According to r²SCAN, from the optical spectrum, Al1 Au1 La1 (Imm2) (wavelength: 633, thickness: 10) has a plasma energy of the free electrons of 2.96 eV.
At the r²SCAN, from the optical spectrum level, Ge4 Rh4 Zr3 (Immm) (wavelength: 633, thickness: 10) shows a plasma energy of the free electrons of 3.06 eV.
At the r²SCAN, from the optical spectrum level, N3 Pa1 Ta1 (Cmcm) (wavelength: 633, thickness: 10) shows a plasma energy of the free electrons of 2.54 eV.
At the r²SCAN, from the optical spectrum level, As1 Gd1 Se1 (P4/nmm) (wavelength: 633, thickness: 10) shows a plasma energy of the free electrons of 4.81 eV.
According to r²SCAN, from the optical spectrum, Pt2 Te3 (R$\bar{3}$m) (wavelength: 633, thickness: 10) has a plasma energy of the free electrons of 3.69 eV.
At the r²SCAN, from the optical spectrum level, Os1 Pt1 W1 (Pnma) (wavelength: 633, thickness: 10) shows a plasma energy of the free electrons of 2.92 eV.